DFT results

Within HSE06 ΔSCF on r2SCAN geometries, a Zn atom (neighbours O at 1.89, 1.92, 2.04 and 2.06 Å; nearest metal Zn at 2.51 Å; 1.93 Å from the defect) at an O vacancy (charge +2; the missing O was bonded to 1 Ga and 2 Zn; nearest metals Zn at 1.9 Å, Ga at 2.2 Å, Zn at 2.6 Å, Ga at 3.2 Å and Ga at 3.9 Å) in amorphous GaZnO_x (Ga/Zn = 1/2) (remark: not checked against measurements; a learned potential made the glass; includes a lasting rearrangement of the glass; without the cell's charged background, about 0.2 eV higher per unit of positive charge) is found to have a Zn 2p binding energy relative to the average for zinc in the defect-free film of 0.59 eV.
Within r2SCAN ΔSCF, a Zn atom (neighbours O at 1.90, 1.99, 2.03 and 2.06 Å; nearest metal Zn at 2.68 Å; 2.35 Å from the defect) at interstitial H (charge +1; as a hydroxyl; nearest metals Zn at 2.3 Å, Zn at 2.4 Å, In at 2.5 Å, In at 2.7 Å and Zn at 2.9 Å) in amorphous InZnO_x (In/Zn = 1/5) (remark: not checked against measurements; a learned potential made the glass; without the cell's charged background, about 0.2 eV higher per unit of positive charge) is found to have a Zn 2p binding energy relative to the average for zinc in the defect-free film of 0.29 eV.
Within HSE06 ΔSCF on r2SCAN geometries, a Zn atom (with a share of the trapped electrons; neighbours O at 2.01, 2.02 and 2.03 Å; nearest metal Zn at 2.56 Å; 1.86 Å from the defect) at an O vacancy with one H 3.7 Å away (charge -1; as H on metal; the missing O was bonded to 1 In and 2 Zn; the metals nearest to the vacant site are In at 1.7 Å, Zn at 1.8 Å, Zn at 1.9 Å, Zn at 2.5 Å and Zn at 3.2 Å) in amorphous InGaZnO4 of low density (5.24 g/cm³) (remark: not checked against measurements; a learned potential made the glass; metals trap two of the electrons, and in HSE06 such forms are almost never as stable as charge +1; without the cell's charged background, about 0.2 eV higher per unit of positive charge) is found to have a Zn 2p binding energy relative to the average for zinc in the defect-free film of 0.12 eV.